First-principles data

crystal  system  theory  remark  shortest interfacial Cl-Ga bond, adsorbate Cl to substrate Ga [Å]  shortest interfacial Zr-H bond, adsorbate Zr to substrate H [Å]  maximum change in Zr–Cl bond length upon adsorption [Å]
ZrCl$_4$ on GaN(0001) with H bonded to the outermost Ga layer, one free Ga site per four  coverage 0.95 per nm², intact  r2SCAN+rVV10  the slab has an unscreened polarization field; a bond of the surface opens  2.42  2.06  0.212